DFT results

| Crystal | Functional | Remark | Energy of formation from H$_2$O(g), CH$_4$(g) and H$_2$(g) [eV] |
|---|---|---|---|
| CCHCHCH(O)CHCH ring adsorbed on Ir(100) | optB88-vdW//rev-vdW-DF2 | the same calculation in rev-vdW-DF2 missed its lab check | 5.43 |